Computed values

crystal	symmetry	case	method	formation energy [eV per atom]
orthorhombic MgSn3O4	Pmm2	sheet, 1 layer	SevenNet-l3i5+D3(BJ) (machine-learned potential)	-1.50
monoclinic HfSnZrTiS8	P2/m	-	PBE+D3(BJ)	-1.30